Computed values

HfCoGe (112) surface in Pnma by r²SCAN => work function φ 4.3 eV
Co7Pt3 (100) surface in C2/m by r2SCAN+rVV10 => work function φ 4.7 eV